First-principles data

B3LYP-D4/C-PCM with no outer waters predicts that aqueous [RuI(H2O)5]²⁺ (octahedral, doublet) has a bond length from Ru to I of 2.655 Å, a shortest bond length from Ru to water of 2.043 Å and a longest bond length from Ru to water of 2.113 Å.